Simulation summary

| formula | symmetry | functional | plasma energy ħω_p [eV] | RMS Fermi velocity [×10⁵ m/s] | interconnect figure of merit ρλ [×10⁻¹⁶ Ω m²] |
|---|---|---|---|---|---|
| NdTl3 | Pm-3m | r2SCAN | 5.84 | 8.79 | 13.7 |